DFT results

## monoclinic Fr3InS3 (C2/m, monoclinic)
r2SCAN+rVV10 results
electric field gradient V_zz at In: 10.9 ×10²¹ V/m²
In quadrupolar asymmetry parameter η_Q: 0.44
absolute value of the nuclear quadrupole coupling constant of indium: 203 MHz
position of the highest-frequency peak in the indium NQR spectrum: 33.2 MHz

## tetragonal VMoFe2 (P4/mmm, tetragonal)
r2SCAN results
volume magnetization μ_0M: 0.72 T
degree of spin polarisation at the Fermi energy: 21 %

## tetragonal MgAg6In (P4/mmm, tetragonal)
r2SCAN results
R at λ = 450 nm: 59 %
R at λ = 550 nm: 72 %
R at λ = 633 nm: 76 %
R at λ = 650 nm: 80 %

## monoclinic Tl2NpBr2Cl4 (C2/m, monoclinic)
r2SCAN+rVV10 results
mean atomic volume: 31 Å³/atom

## monoclinic Ni2Cu5Zn2 (Cm, monoclinic)
r2SCAN results
PDOS(E_F) of nickel 3d orbitals per eV per atom of Ni: 0.61
PDOS(E_F) of copper 3d orbitals per eV per atom of Cu: 0.10
PDOS(E_F) of zinc 3d orbitals per eV per atom of Zn: 0.011

## monoclinic CrTiVS4 (Cm, monoclinic)
r2SCAN results
number of 3p electrons per sulfur atom in filled states: 4.7
S 3p-band center vs. VBM (occupied states): -4.32 eV

## MnAu6Zn5 (P2/m)
r2SCAN results
mean atomic volume: 16 Å³/atom

## Mg2ZnInGa (P21/m)
r2SCAN results
ε″ (interband, 3 eV): 12
ε″ (interband, 5 eV): 2.3

## MgZr4Au5 (P4/mmm)
r2SCAN results
ρλ along the worst axis: 14.2 ×10⁻¹⁶ Ω m²
current spin polarisation P: 3 %

## Cd3(BO3)2 (P-1)
r2SCAN results
electron m* at 14° relative to [10−1]: 0.37 mₑ
electron m* at 16° relative to [1−11]: 0.39 mₑ
conduction-band effective mass at 15° to the b direction: 0.44 mₑ

## tetragonal V2MnNi9 (P4/mmm, tetragonal)
r2SCAN results
elastic constant C11: 314 GPa
elastic constant C12: 171 GPa
elastic constant C13: 172 GPa
elastic constant C33: 308 GPa
elastic constant C44: 143 GPa
elastic constant C66: 148 GPa

## orthorhombic DyTeI (Pmmn, orthorhombic)
r2SCAN+rVV10 results
remark: 4f levels left out
calculated E_g: 1.6 eV

## At2Cl (C2)
r2SCAN+rVV10 results
m_e* at 5° from c: 0.71 mₑ
electron effective mass along the b axis: 0.74 mₑ
m_n* at 5° to the bc-plane normal: 6.3 mₑ

## orthorhombic MgH4S2I2 (Cmm2, orthorhombic)
r2SCAN+rVV10 results
ΔH_f: -0.5 eV/atom

## rocksalt yttrium monosulphide (Fm-3m, cubic)
r2SCAN results
absorption cross section per unit volume of a small sphere in water from 400 to 700 nm: 70 μm²/μm³
absorption cross section per unit volume of a small sphere in water from 700 to 1350 nm: 1.9 μm²/μm³

## tetragonal HfZr2In (P4/mmm, tetragonal)
r2SCAN results
absolute value of the nuclear quadrupole coupling constant of zirconium: 12.6 MHz
position of the highest-frequency peak in the zirconium NQR spectrum: 3.79 MHz
electric field gradient V_zz at In: -0.97 ×10²¹ V/m²
In quadrupolar asymmetry parameter η_Q: 0.00
absolute value of the nuclear quadrupole coupling constant of indium: 18.0 MHz
position of the highest-frequency peak in the indium NQR spectrum: 3.00 MHz

## Ag5In2 (C2/c)
r2SCAN results
shortest Ag–In distance: 2.85 Å
NN Ag–Ag separation: 2.87 Å

## monoclinic Ba2VSe4 (P21/m, monoclinic)
r2SCAN+rVV10 results
opposite-spin valence band edge below the VBM: 1.15 eV
E_CBM(opposite spin) − E_CBM: 0.77 eV

## BaPt5Ge2 (Immm)
r2SCAN results
G: 56.6 GPa
Young's modulus of elasticity: 150 GPa
ν: 0.33
density: 14.2 g/cm3
K: 142 GPa
universal elastic anisotropy (A_U): 0.51

## monoclinic Sr2EuAmO6 (P21/c, monoclinic), Mössbauer hyperfine parameters of 151Eu
r2SCAN results
δ(Eu) relative to EuF3: 2.2 mm/s

## orthorhombic Pd6AuAl2 (Fmmm, orthorhombic)
r2SCAN results
number of 4d electrons per palladium atom in filled states: 9.4
DOS-weighted average of E − E_F over occupied Pd 4d states: -2.85 eV
number of 5d electrons per gold atom in filled states: 9.6
DOS-weighted average of E − E_F over occupied Au 5d states: -4.76 eV
number of 3p electrons per aluminum atom in filled states: 2.0
DOS-weighted average of E − E_F over occupied Al 3p states: -4.28 eV

## trigonal Ca2SnBr6 (P-31m, trigonal)
r2SCAN+SOC results
valence-band spin splitting Δ_v: 0.00 meV
k-linear spin-splitting coefficient of the valence band: 0.00 eV Å
spin splitting Δ_CB: 0.00 meV
spin-splitting strength α in the conduction band: 0.00 eV Å

## MgSe (R-3m)
r2SCAN+rVV10 results
ΔH_f: -1.3 eV/atom
experiment: MgSe (NaCl type (B1), Fm-3m): formation enthalpy = -272 kJ/mol (298 K)

## tetragonal Ca5Al2Bi (I4/mcm, tetragonal)
r2SCAN results
volume magnetization μ_0M: 0.083 T
degree of spin polarisation at the Fermi energy: 8 %